At the r2SCAN level, the dilute limit of Bi doping in ordered Hf1.5Zr0.5N (#12) shows a Bi solution enthalpy of 2.29 eV, a heat of solution of bismuth at its solubility limit of 3.24 eV and a lattice volume change per dissolved bismuth atom of 6.7 Å^3.